HSE06 (relaxed in HSE06) gives one added water molecule (whole or as two hydroxyls) in amorphous In-Ga oxide (In:Ga = 1:1) (at a site beside a void where it rests at charge 0 as two hydroxyls, with O bonded to In at 2.16 Å, In at 2.16 Å, Ga at 2.17 Å, and O bonded to Ga at 2.09 Å, In at 2.18 Å) (remark: a learned potential made the glass; not checked against measurements, and a related check on crystals missed; one site in one model) an energy difference ΔE (two hydroxyls minus intact molecule) of -0.08 eV. RPBE//rev-vdW-DF2 predicts that the reaction SiH4* → SiH3* + H* on Ni/Si-terminated NiSi(111) precovered with 2.6 Si per nm² (1.16 nm² cell) (remark: the reactant is unbound in this method, so this means little) has a transition-state energy relative to the adsorbed reactant of 0.52 eV. HSE06 on r²SCAN geometries predicts that an In atom (neighbours O at 2.01, 2.14, 2.19 and 2.25 Å; H at 1.83 Å; nearest metal In at 3.22 Å; 1.83 Å from the defect) at an O vacancy holding one H (charge +1; as H on metal; the missing O was bonded to 3 In and 1 Zn; nearest metals In at 2.0 Å, Zn at 2.5 Å, In at 2.6 Å, In at 2.8 Å and In at 3.0 Å) in amorphous In-Zn mixed oxide with a molar In-to-Zn ratio of 5:1 (remark: such values missed their lab check, which had only other elements; a learned potential made the glass; the sign means little, as η is near 1) has a ¹¹⁵In C_Q of 201 MHz and a quadrupole asymmetry parameter η of 0.95. r²SCAN+rVV10 predicts that tricarbonyl(2,3-dimethylbutadiene)ruthenium adsorbed on a full inhibitor layer of aniline (bound by aniline → C6H6N* + ½ H2; 4.5 per nm²), less one molecule per cell, on clean (100)-oriented TiN surface (simulation cell cross-section 1.78 nm²) (remark: not checked against measurements) has an adsorption energy of the intact molecule, negative when bound of -0.55 eV.